[DFT-r2SCAN] Ni2In-type europium(II) hydride: calculated Eg (insulating spin channel) = 2.23 eV
[DFT-r2SCAN] orthorhombic MnCmSe3 (space group Cmcm): calculated Eg (insulating spin channel) = 0.92 eV
[DFT-r2SCAN] monoclinic Os2SrRbO8 (space group C2/m): calculated Eg (insulating spin channel) = 0.68 eV
[r2SCAN+U] Ca2CuRuO6 (space group C2): calculated Eg (insulating spin channel) = 1.40 eV
[DFT-r2SCAN] monoclinic Pu2YF8 (space group C2/m): calculated Eg (insulating spin channel) = 7.70 eV
[r2SCAN+rVV10] monoclinic Pu4SrS8 (space group C2/m): calculated Eg (insulating spin channel) = 3.20 eV
[DFT-r2SCAN] orthorhombic BaN2F (space group Pmmn): calculated Eg (insulating spin channel) = 6.15 eV
[DFT-r2SCAN] monoclinic Ac2Cs5F12 (space group C2/m): calculated Eg (insulating spin channel) = 6.65 eV
[r2SCAN+rVV10] monoclinic ordered Rb1.5Li0.5US3 (space group C2/m): calculated Eg (insulating spin channel) = 3.28 eV
[r2SCAN+U] FeP2O7 (space group P21/m): calculated Eg (insulating spin channel) = 6.82 eV
[DFT-r2SCAN] triclinic AuHgAg2F8 (space group P-1): calculated Eg (insulating spin channel) = 1.55 eV
[r2SCAN+U] monoclinic manganese chromate (space group P2/c): calculated Eg (insulating spin channel) = 2.44 eV
[DFT-r2SCAN] monoclinic Pu2MnLi3Se6 (space group C2/m): calculated Eg (insulating spin channel) = 2.63 eV
[DFT-r2SCAN] orthorhombic Cu3O6Se (space group Cmc21): calculated Eg (insulating spin channel) = 1.08 eV
[r2SCAN+U] hexagonal TiAmSi3O9 (space group P-6c2): calculated Eg (insulating spin channel) = 4.30 eV
[DFT-r2SCAN] tetragonal AlMnCu2Se4 (space group I-4): calculated Eg (insulating spin channel) = 2.07 eV
[DFT-r2SCAN] cubic Co4BaAs12 (space group Im-3): calculated Eg (insulating spin channel) = 0.60 eV
[r2SCAN+U] Sr2FePdO6 (space group R-3): calculated Eg (insulating spin channel) = 1.25 eV
[r2SCAN+U+rVV10] trigonal EuNiO2H2Cl2 (space group P3m1): calculated Eg (insulating spin channel) = 4.59 eV
[r2SCAN+U] monoclinic FeAg2TeO6 (space group P21/c): calculated Eg (insulating spin channel) = 1.47 eV
[DFT-r2SCAN] Na2UTi2S6 (space group C2/m): calculated Eg (insulating spin channel) = 2.13 eV
[r2SCAN+U+rVV10] monoclinic Cu2NaCs2Cl6 (space group C2/m): calculated Eg (insulating spin channel) = 4.49 eV
[r2SCAN+rVV10] PaHSeBr (space group R3m): calculated Eg (insulating spin channel) = 2.64 eV
[r2SCAN+U] trigonal PuMn2Ba3O9 (space group P-3m1): calculated Eg (insulating spin channel) = 2.72 eV